| crystal | symmetry | system | method | remark | result |
|---|---|---|---|---|---|
| KLaHf2O6 (potassium lanthanum hafnium oxide) | Amm2 | under 8 GPa pressure, Cm symmetry before relaxation | DFT (PBEsol) | - | lattice constant a 8.128 Å; lattice constant b 5.663 Å; lattice constant c 5.664 Å; density 8.039 g/cm³; mean distance to the nearest neighbour 2.163 Å; shortest distance from Hf to another atom 2.005 Å |
| HfZr3O8 (hafnium zirconium oxide) | P2 | - | DFT (PBE) | - | energy of formation -3.46 eV/atom |
| YNbCu2Si4 (yttrium niobium copper silicide) | P4mm | - | PET-MAD-S 1.6 (machine-learned potential) | - | lowest optical phonon at the zone centre (negative if imaginary) 130.1 cm⁻¹ |
| Na3LiS4 | P-3m1 | - | DFT-LDA | doubtful | hole mass (harmonic mean over directions) 1.153 m_e |